We ran GGA-PBE on zinc-blende SiGe (space group F-43m) (remark: doubtful) and found that its ΔE<sub>mix</sub> vs. Fd-3m Ge and Fd-3m Si is 31.83 meV atom⁻¹. We ran GFN1-xTB (tight binding) on ordered Si<sub>0.125</sub>Ge<sub>0.875</sub> (space group P-43m, no. 215) and found that its ΔE<sub>mix</sub> vs. Fd-3m Ge and Fd-3m Si is -19.03 meV atom⁻¹. We ran GGA-PBEsol on ordered Si<sub>0.25</sub>Ge<sub>0.75</sub> (space group P-4m2, no. 115) (remark: doubtful) and found that its ΔE<sub>mix</sub> vs. Fd-3m Ge and Fd-3m Si is 9.705 meV atom⁻¹. We ran WC on ordered Si<sub>0.875</sub>Ge<sub>0.125</sub> (space group P-43m, no. 215) (remark: doubtful: it includes the strain energy of another functional's geometry) and found that its ΔE<sub>mix</sub> vs. Fd-3m Ge and Fd-3m Si is 5.222 meV atom⁻¹.